Computed values

When the (100) surface of PtZn3 (space group I4/mmm) (9.3 Å film) is calculated with r²SCAN, the DOS within ~0.2 eV of E_F is 0.261 states/eV per atom. We ran PBEsol+D3(BJ) on the (110) surface of LaUAs2 (space group P4/mmm) (11.8 Å film) and found that its DOS within ~0.2 eV of E_F is 2.010 states/eV per atom, its spin polarization near E_F is 82.83 % and its maximum atom-resolved spin moment is 2.183 μ_B. We ran GGA-PBEsol on the (110) surface of TaMn2Ge (space group Fm-3m) (10.4 Å film) and found that its DOS within ~0.2 eV of E_F is 0.709 states/eV per atom, its spin polarization near E_F is -32.09 % and its maximum atom-resolved spin moment is 2.025 μ_B. We ran GAM on the (010) surface of Au3InSbBi (space group P21/m) (t_film = 4.1 Å) and found that its DOS within ~0.2 eV of E_F is 0.407 states/eV per atom. We ran HSE on Pt4Pd4Bi (space group I4/mmm) and found that its DOS within ~0.2 eV of E_F is 0.666 states/eV per atom. When the (001) surface of CaLa2Zn (space group Immm) (t_film = 18.4 Å) is calculated with HSE, the DOS within ~0.2 eV of E_F is 1.002 states/eV per atom. We ran BEEF-vdW on a (110) film of MgAg2Cu (about 11 Å thick, with Au for the outermost Ag) and found that its DOS within ~0.2 eV of E_F is 0.298 states/eV per atom. We ran r²SCAN+SOC on AuAl (space group Pnma) and found that its DOS within ~0.2 eV of E_F is 0.212 states/eV per atom. We ran LDA on the (110) surface of RuRhAl2 (space group Fm-3m) (8.4 Å film) and found that its DOS within ~0.2 eV of E_F is 0.565 states/eV per atom. When the (101) surface of Nb5Se4 (space group I4/m) (t_film = 6.4 Å) is calculated with HSE, the DOS within ~0.2 eV of E_F is 0.330 states/eV per atom. When the (11-20) surface of Co3PdNi2 (space group P-6m2) (t_film = 5.1 Å) is calculated with HSE, the DOS within ~0.2 eV of E_F is 0.247 states/eV per atom. We ran r²SCAN on the (001) surface of Ti2Al (space group Pnma) (t_film = 12.6 Å) and found that its DOS within ~0.2 eV of E_F is 0.848 states/eV per atom. When a film, in (110) orientation, of NbNi2Sn (~11 Å thick, outermost Sn replaced by Al) is calculated with r²SCAN, the DOS within ~0.2 eV of E_F is 0.640 states/eV per atom. When Ba2Pt6AlP (space group R-3m) is calculated with r²SCAN, the DOS within ~0.2 eV of E_F is 0.374 states/eV per atom. When CoAu2Zn5 (space group I4/mmm) is calculated with GGA-PBEsol, the DOS within ~0.2 eV of E_F is 0.370 states/eV per atom, the isotropic shear modulus μ (Hill approximation) is 41.55 GPa, the Young's modulus (Voigt–Reuss–Hill average) is 113.4 GPa, the C11 is 191.4 GPa, the C12 is 106.3 GPa and the C13 is 127.6 GPa. We ran optB88-vdW on the (11-20) surface of LaIrAs2 (space group R-3m) (t_film = 10.2 Å) and found that its DOS within ~0.2 eV of E_F is 0.502 states/eV per atom. When the (100) surface of HfCuSiAs (space group P4/nmm) (t_film = 3.6 Å) is calculated with AM05, the DOS within ~0.2 eV of E_F is 0.401 states/eV per atom. We ran rVV10 on Mn2CoO6 (space group C2/m) (remark: not the ground state) and found that its DOS within ~0.2 eV of E_F is 0.530 states/eV per atom, its spin polarization near E_F is -26.59 % and its maximum atom-resolved spin moment is 2.526 μ_B. We ran vdW-DF3-opt1 on YTaN2 (space group P63/mmc) and found that its DOS within ~0.2 eV of E_F is 0.030 states/eV per atom. When the (0001) surface of hexagonal niobium disilicide (t_film = 8.8 Å) is calculated with r²SCAN+rVV10, the DOS within ~0.2 eV of E_F is 0.721 states/eV per atom. When VPt2S4Te2 (space group C2/m) is calculated with rVV10 (remark: doubtful), the DOS within ~0.2 eV of E_F is 0.441 states/eV per atom and the spin polarization near E_F is 76.01 %. We ran GGA-PBEsol on Hf2Rh6C (space group Fm-3m) and found that its DOS within ~0.2 eV of E_F is 0.653 states/eV per atom, its isotropic shear modulus μ (Hill approximation) is 117.4 GPa, its Young's modulus (Voigt–Reuss–Hill average) is 305.6 GPa, its C11 is 383.5 GPa, its C12 is 193.1 GPa and its C44 is 135.1 GPa. When a film, in (101) orientation, of Sc3Ru2Pt (~12 Å thick ({310} of the parent cubic lattice)) is calculated with r²SCAN, the DOS within ~0.2 eV of E_F is 0.450 states/eV per atom. We ran r²SCAN on MgGa2 (space group I4/mmm) and found that its DOS within ~0.2 eV of E_F is 0.359 states/eV per atom and its average v_F is 11.96 10⁵ m/s. We ran GGA-PBEsol on CaCuSn (space group P4/nmm) and found that its DOS within ~0.2 eV of E_F is 0.491 states/eV per atom. When the (11-20) surface of Sr2NiGe (space group R3m) (t_film = 8.4 Å) is calculated with GGA-PBEsol, the DOS within ~0.2 eV of E_F is 0.885 states/eV per atom. We ran GAM on the (001) surface of SrYO (space group C2/m) (7.8 Å film) and found that its DOS within ~0.2 eV of E_F is 0.837 states/eV per atom. We ran r²SCAN on the (110) surface of In2SbSe (space group P4/mmm) (t_film = 11.9 Å) (remark: doubtful) and found that its DOS within ~0.2 eV of E_F is 0.300 states/eV per atom. We ran r²SCAN+rVV10 on NdRu2Ge2 (space group I4/mmm) and found that its DOS within ~0.2 eV of E_F is 0.456 states/eV per atom. When the (100) surface of PdIn2 (space group Fddd) (t_film = 8.2 Å) is calculated with vdW-DF-cx, the DOS within ~0.2 eV of E_F is 0.403 states/eV per atom. We ran LDA on TaCu2Al (space group P4mm) and found that its DOS within ~0.2 eV of E_F is 0.363 states/eV per atom and its average v_F is 5.916 10⁵ m/s. We ran r²SCAN+SOC on the (110) surface of Sc4Rh3Cu (space group P4/mmm) (t_film = 11.2 Å) and found that its DOS within ~0.2 eV of E_F is 0.683 states/eV per atom.